First-principles data

compound, space group, functional, result, experiment
spinel ZIS, -, PBE, density 4.53 g/cm³; energy above competing phases 17 meV/atom; cohesive energy 3.19 eV/atom, "density = 4.74 g/cm³ (spinel, prepared at 40 kbar and 670 K, quenched)"
V3CrAsSe3, Pm, HSE06, computed band gap 0.95 eV, -
MgCoFeO4, Imma, r2SCAN+U, density 4.66 g/cm³; energy above competing phases 76 meV/atom, -
CrLiGe2O6, C2/c, r2SCAN+U, mean voltage of taking out all its Li 4.60 V, -
lithium hexafluorophosphate (LiPF6), R-3, r2SCAN, bulk modulus 24 GPa, -
LaAgOS, P4/nmm, r2SCAN+D4, net moment 0.00 μB per atom, -
Pt2PbI6, P-1, r2SCAN+rVV10, density 6.83 g/cm³; cohesive energy 2.93 eV/atom, -
Mg5Te3O12, R3, r2SCAN+rVV10, energy of formation -2.15 eV per atom, -